Computed values

At the r2SCAN meta-GGA level, YbHCl (No. 129) shows an unsigned quadrupole coupling constant (QCC) of Cl of 3.06 MHz and a max. NQR freq. (Cl) of 1.53 MHz.
According to r2SCAN meta-GGA, titanium aluminide (TiAl) (No. 51) has an unsigned quadrupole coupling constant (QCC) of Al of 4.66 MHz and a max. NQR freq. (Al) of 1.32 MHz.
According to r2SCAN meta-GGA, Zn2Cu2La3Si4 (No. 71) has an unsigned quadrupole coupling constant (QCC) of Zn of 9.96 MHz and a max. NQR freq. (Zn) of 2.95 MHz.
At the r2SCAN meta-GGA level, scheelite LuNbO4 (I41/a) shows an unsigned quadrupole coupling constant (QCC) of Nb of 68.7 MHz, a max. NQR freq. (Nb) of 11.4 MHz, a zz component of the O electric-field-gradient tensor in its principal axis system of 1.53 ×10²¹ V/m², an asymmetry parameter η of the O EFG tensor of 0.18, an unsigned quadrupole coupling constant (QCC) of O of 0.950 MHz and a max. NQR freq. (O) of 0.283 MHz.
According to r2SCAN meta-GGA, BiY6As3S2 (No. 12) has an unsigned quadrupole coupling constant (QCC) of S of 1.23 MHz and a max. NQR freq. (S) of 0.652 MHz.
At the r2SCAN+rVV10 level, C12H8N2O4S (C2/c) shows an unsigned quadrupole coupling constant (QCC) of S of 36.8 MHz and a max. NQR freq. (S) of 20.5 MHz.
According to r2SCAN meta-GGA, AlInPd2Ba (No. 129) has an unsigned quadrupole coupling constant (QCC) of In of 14.8 MHz, a max. NQR freq. (In) of 2.47 MHz, a zz component of the Al electric-field-gradient tensor in its principal axis system of -0.80 ×10²¹ V/m², an asymmetry parameter η of the Al EFG tensor of 0.00, an unsigned quadrupole coupling constant (QCC) of Al of 2.83 MHz and a max. NQR freq. (Al) of 0.848 MHz.
According to r2SCAN+rVV10, Bi2Cu2CeLaSb2 (No. 99) has an unsigned quadrupole coupling constant (QCC) of Cu of 2.27 MHz, a max. NQR freq. (Cu) of 1.13 MHz, a zz component of the Bi electric-field-gradient tensor in its principal axis system of -81.7 ×10²¹ V/m², an asymmetry parameter η of the Bi EFG tensor of 0.03, an unsigned quadrupole coupling constant (QCC) of Bi of 833 MHz and a max. NQR freq. (Bi) of 139 MHz.
According to r2SCAN meta-GGA, Ga3KCs2F12 (No. 166) has an unsigned quadrupole coupling constant (QCC) of K of 2.61 MHz, a max. NQR freq. (K) of 1.31 MHz, a zz component of the Ga electric-field-gradient tensor in its principal axis system of -9.48 ×10²¹ V/m², an asymmetry parameter η of the Ga EFG tensor of 0.03, an unsigned quadrupole coupling constant (QCC) of Ga of 39.2 MHz and a max. NQR freq. (Ga) of 19.6 MHz.
According to r2SCAN meta-GGA, Ag2MgBa (No. 166) has an unsigned quadrupole coupling constant (QCC) of Mg of 11.6 MHz, a max. NQR freq. (Mg) of 3.49 MHz, a zz component of the Ag electric-field-gradient tensor in its principal axis system of 9.83 ×10²¹ V/m² and an asymmetry parameter η of the Ag EFG tensor of 0.00.
At the r2SCAN+rVV10 level, La3GaN (Cmcm) shows an unsigned quadrupole coupling constant (QCC) of N of 0.308 MHz and a max. NQR freq. (N) of 0.234 MHz.
According to r2SCAN meta-GGA, ordered Hf0.5Zr0.5Rh (No. 63) has an unsigned quadrupole coupling constant (QCC) of Zr of 8.19 MHz and a max. NQR freq. (Zr) of 2.24 MHz.